Simulation summary

PBEsol gives CrTiSi2C4 (space group P3m1) a net spin moment of 0.22 Bohr magnetons per atom.
r2SCAN+D3(BJ) gives WReS3Se (space group P3m1) a cell volume per atom of 18.3 Å³ per atom.
HSE12s+SOC predicts that monoclinic BeZnCd<sub>4</sub>S<sub>6</sub> (space group Cm) has a computed band-gap energy of 2.82 eV.
CHGNet 0.3.0+D3(BJ) (machine-learned potential) gives trigonal Sr<sub>2</sub>CoZnO<sub>2</sub>Se<sub>2</sub> (space group P3m1) (-1.5% uniaxial strain parallel to [11-20]) (remark: not the ground state) a strain energy per atom of 0.552 meV per atom and a longitudinal stress in uniaxial tension (+) or compression (−) of -0.562 GPa.
OFR2 gives trigonal RbMoSeO<sub>6</sub> (space group P312) (+1% uniaxial strain parallel to [11-20]) a cell volume per atom of 15.7 Å³ per atom.
SG4 predicts that tetragonal HfPtO<sub>4</sub> (space group I4<sub>1</sub>md) has an incompressibility of 239 GPa.
r2SCAN+D4 gives rhombohedral MgZn<sub>4</sub>S<sub>2</sub>Se<sub>3</sub> (space group R3m) a relative permittivity ε<sub>r</sub> (electronic contribution, averaged over directions) of 5.589, a mean long-wavelength refractive index of 2.364 and a linear birefringence (e-ray index minus o-ray index) of -0.049.
r2SCAN+D3(BJ)-ATM predicts that orthorhombic CsRbLi<sub>2</sub>Zn<sub>2</sub>O<sub>4</sub> (space group C222) (remark: doubtful) has a harmonic average of the effective mass of holes over crystal directions of 2.407 mₑ.
rVV10 gives rhombohedral ScI<sub>3</sub> (space group R-3) (biaxially strained by +3% in the (0001) plane) a computed band-gap energy of 1.78 eV.
r2SCAN+D3(BJ)-ATM predicts that trigonal Ti<sub>6</sub>Ga<sub>2</sub>N (space group P-3m1) has a computed band-gap energy of 0.00 eV.
MACE-MPA-0 (machine-learned potential) gives orthorhombic YNiB<sub>2</sub> (space group Amm2) (under 2 GPa) (remark: without LO-TO splitting) a highest optical phonon frequency at Γ of 917 cm^-1.
PBE0-1/3 predicts that hexagonal NaTaSe<sub>2</sub> (space group P-6m2) has a computed minimum direct energy gap of 2.563 eV.
HSE06 predicts that monoclinic Ag<sub>2</sub>Ga<sub>2</sub>S<sub>3</sub>Te (space group C2) ((010) plane strained biaxially by +1.5%, remaining dimensions unchanged) has a computed band-gap energy of 1.83 eV.
r2SCAN gives orthorhombic Cd<sub>2</sub>HgZnSeS<sub>3</sub> (space group Pmm2) a harmonic average of the effective mass of holes over crystal directions of 0.279 mₑ, a maximum zone-centre vibrational frequency of the computational cell of 297.7 cm^-1 and an energy relative to the composition-weighted average of Cd<sub>2</sub>HgZnSe<sub>4</sub> and Cd<sub>2</sub>HgZnS<sub>4</sub> in their Pmm2 forms of 5.933 meV per atom.
PBEsol predicts that rhombohedral Ag<sub>6</sub>As<sub>2</sub>O<sub>6</sub>SeS (space group R3) has a harmonic average of the effective mass of holes over crystal directions of 0.746 mₑ.
HSE06 predicts that zinc-blende SiGe (space group F-43m) (strained +2.4% in shear between [001] and [110]) has a computed band-gap energy of 1.04 eV. In experiments on Si0.5Ge0.5 (alloy, amorphous), the optical gap is 1.43 eV (film, hydrogenated a-Si,Ge:H, about 50 at.% Ge, magnetron sputtered, Tauc plot).
r2SCAN predicts that monoclinic In<sub>4</sub>N<sub>2</sub>PAs (space group Pm) has a cell length a of 6.470 angstrom, a unit-cell edge length b of 3.855 angstrom, a c-axis lattice parameter of 6.712 angstrom, a ρ of 5.885 g cm⁻³, an average nearest-neighbor distance of 2.284 angstrom and a β (conventional cell) of 90.04 deg.
r2SCAN gives Ta2ZrWC3 (space group R3m) (on the lattice of Ta2NbWC3) an electrical resistivity at 300 K of 71.8 uOhm cm.
r2SCAN gives monoclinic Hg<sub>3</sub>In<sub>3</sub>AsP<sub>2</sub>Se<sub>3</sub> (space group Cm) a maximum zone-centre vibrational frequency of the computational cell of 326.0 cm^-1 and an energy relative to the composition-weighted average of HgInAsSe and HgInPSe in their R3m forms of 0.263 meV per atom.
HSE06 predicts that NaHg2AlS4 (space group I-42m) has a computed band-gap energy of 1.98 eV.
r2SCAN gives RuAlO4 (space group P21/c) (remark: doubtful) an incompressibility of 228 GPa.
SevenNet-0 (machine-learned potential) predicts that tetragonal MoHfFeAl (space group P4mm) (remark: without LO-TO splitting) has a highest optical phonon frequency at Γ of 312 cm^-1.
HSE06 predicts that YScBi2O8 (space group P2, #3) has a formation energy of -1.98 eV/atom.
PET-OMat-S (machine-learned potential) predicts that tetragonal Sc<sub>3</sub>RhZn<sub>2</sub> (space group P4/mmm) (lattice fixed to that of Y<sub>3</sub>RhZn<sub>2</sub>) has a frequency of the lowest Γ-point optical mode (negative values denote imaginary frequencies) of 59.57 cm^-1.
r2SCAN gives orthorhombic CdBe<sub>3</sub>Te<sub>4</sub> (space group Pmm2) (remark: doubtful) a harmonic average of the effective mass of holes over crystal directions of 0.361 mₑ.
optB88-vdW gives trigonal HfZrS<sub>3</sub>Te (space group P3m1) ((0001) plane strained biaxially by +1.5%, remaining dimensions unchanged) a D(E) averaged from about 0.2 eV below to about 0.2 eV above E<sub>F</sub> of 0.210 states/eV per atom, a strain energy per atom of 4.638 meV per atom and a mean in-plane stress (negative in compression) of 2.020 GPa.
HSE06 predicts that rhombohedral Mg<sub>2</sub>Zn<sub>3</sub>Se<sub>4</sub>Te (space group R3m) (uniaxially strained by -3.6% along [1-100], zero transverse strain) has a frequency of the lowest Γ-point optical mode (negative values denote imaginary frequencies) of 26.10 cm^-1.
LDA gives tetragonal CsRbInGaO<sub>4</sub> (space group I-4) a cell volume per atom of 17.9 Å³ per atom.
optB88-vdW predicts that InGaAl2Sb3As (space group Cm, #8) (remark: doubtful: it includes the strain energy of another functional's geometry) has a formation energy of -0.02 eV/atom.
r2SCAN+D3(BJ)-ATM gives tetragonal scheelite BiVO<sub>4</sub> (biaxially strained by +2% in the (001) plane) a strain energy per atom of 7.001 meV per atom and a mean in-plane stress (negative in compression) of 4.321 GPa.
LDA gives tetragonal MgCdS<sub>2</sub> (space group I4<sub>1</sub>/amd) a cell volume per atom of 18.2 Å³ per atom.
r2SCAN predicts that orthorhombic Mg<sub>3</sub>La<sub>3</sub>Cu<sub>2</sub>AuZn<sub>3</sub> (space group Imm2) has a cell volume per atom of 21.6 Å³ per atom.